{"compound": "GaN", "space_group": "#186", "system": "I_2 stacking fault on (0001)", "method": "HSE06 on r²SCAN geometries", "remark": "the same calculation in r2SCAN missed its lab check", "planar fault energy [mJ/m²]": 70.9}
{"compound": "InGaZnO4 in the amorphous state", "system": "O atom (neighbours Ga at 1.91 Å (which has 5 O), Zn at 2.01 Å (4 O), In at 2.17 Å (5 O), In at 2.21 Å (5 O); 2.6 Å from the defect) at an O vacancy (charge +2; the missing O was bonded to 2 In, 1 Ga and 1 Zn; nearest metals In at 2.3 Å, Zn at 2.4 Å, In at 2.5 Å, Ga at 2.8 Å and Zn at 3.3 Å)", "method": "LAK on r²SCAN geometries", "remark": "such values missed their lab check; a learned potential made the glass", "electric quadrupole coupling constant C_Q of the O-17 nucleus [MHz]": 2.50, "asymmetry parameter η of the electric field gradient tensor": 0.12}
{"compound": "the gas-phase dissociative ionization e⁻ + ScH(OMe)2 → ScH(OMe)⁺ + OCH3 + 2 e⁻", "method": "CCSD(T)//ωB97X-D3(BJ)", "remark": "not checked against measurements", "thermodynamic threshold energy at 0 K [eV]": 11.37}
{"compound": "calcium- and silicon-codoped wurtzite AlN, with 16.7% and 16.7% of cation sites occupied, respectively", "system": "(0001)-oriented film at +3% biaxial strain, single Al32Ca8Si8N48 special quasirandom structure, monodomain", "method": "LDA", "remark": "the same calculation in r2SCAN+rVV10 missed its lab check", "effective piezoelectric coefficient d33,f of a clamped film along the film normal [pm/V]": 8.30}
{"compound": "elementary step CNH2* → CNH* + H* at the Al/Ni-terminated (110) surface of NiAl", "method": "optB88-vdW//rev-vdW-DF2", "remark": "the same calculation in rev-vdW-DF2 missed its lab check", "activation energy from the adsorbed reactant [eV]": 1.28}
{"compound": "tetragonal perovskite BaTiO3", "system": "W incorporated on the Ba sublattice (WBa)", "method": "r²SCAN with HSE06 band edges", "remark": "the perfect host is probably unstable at 0 K; spin-orbit coupling matters here, and is left out; less sure for a partly filled d or f shell; a charge may not be stable; the host's gap is unsure", "(+4/+3) defect level above the top of the valence band [eV]": 2.34, "(+4/+3) defect level below the bottom of the conduction band [eV]": 0.97, "(+3/+2) defect level above the top of the valence band [eV]": 2.52, "(+3/+2) defect level below the bottom of the conduction band [eV]": 0.79}
{"compound": "Ti in place of one Ru atom 4.6 Å below the Ru(10-10) surface", "method": "BEEF-vdW on rescaled rev-vdW-DF2 geometries", "remark": "the same calculation in rev-vdW-DF2 missed its lab check on pure metals", "substitution energy of Ti for Ru relative to bulk Ti and bulk Ru [eV]": -1.09}
{"compound": "CuAl", "space_group": "#12", "system": "Al-rich by 0.2 at.%, β = 125°", "method": "r²SCAN + dilute-defect thermodynamics", "remark": "this method missed its lab check on diffusion in compounds; a lower path may exist", "total effective activation energy Q_a for diffusion parallel to the a axis by the Al antisite/vacancy defect pair at 300 °C, sum of formation and migration terms [eV]": 1.55, "total effective activation energy Q_a for diffusion parallel to the a axis by the Cu antisite/vacancy defect pair at 300 °C, sum of formation and migration terms [eV]": 3.71}
{"compound": "surface of dried amorphous SiO2, with exposed Si atoms under strain and 1.4 free OH per square nanometre", "system": "surface Si atom (bonded to 4 O, and to C of the adsorbate; 1.4 Å below the adsorbate-free surface's top heavy atom) beside intact adsorbed (2,4-dimethylpentadienyl)(ethylcyclopentadienyl)ruthenium, θ = 0.69 nm⁻²", "method": "r²SCAN+rVV10", "remark": "one small patch, and a learned potential made the glass; the surface is metastable, as it has a lower form", "length of the shortest silicon–oxygen bond [Å]": 1.71, "maximum Si–O bond length [Å]": 1.77, "r(Si_surf–C_ads) [Å]": 1.96}
{"compound": "third transition state in the aqueous cleavage of the Ti-O bond of Ti(OH)3-OSi(OH)3 (a cluster model of a silicate of Ti) by HF", "system": "3 further explicit waters, etchant at 1 mol/L, a path on which the metal first binds the new group; at this point: Ti-O breaks", "method": "ωB97M-V/SMD//B3LYP-D4", "WBI of the Ti–O bond to the leaving group": 0.07, "IAO-derived charge of the titanium center [e]": 1.58, "IAO atomic charge on the departing O atom [e]": -0.91}
{"compound": "clean (110) surface of molybdenum", "system": "reaction MoO2Cl2 → MoO2Cl* + Cl* at a full inhibitor layer of aniline (bound by aniline → C6H6N* + ½ H2; 2.6 per nm²), cell footprint 1.54 nm², gas pressure set to 10 Pa", "method": "transition-state theory on optB88-vdW//r²SCAN+rVV10", "remark": "not checked against measurements; from a constrained structure, not a true saddle; the adsorbed precursor is ionized, so this holds only at about one per cell; the top may be a constrained point on the way into the layer; with estimated vibrations", "decadic logarithm of the rate coefficient in s⁻¹ for reaction out of the adsorbed state at 400 °C": 4.0}
{"compound": "bare a-Al2O3", "system": "reaction O-[C4H12NSi]* + MoO2Cl2 → O-MoOCl2(O[C4H12NSi])* at a full inhibitor layer of (dimethylamino)trimethylsilane (bound by SiMe3(NMe2) → SiC4H12N* + CH3*; 0.9 per nm²), 1.11 nm² supercell", "method": "HSE06-D3(BJ)//r²SCAN+rVV10", "remark": "not checked against measurements; one patch of a glass that a learned potential made", "ΔE_rxn (separated reactants → adsorbed products) [eV]": -0.91}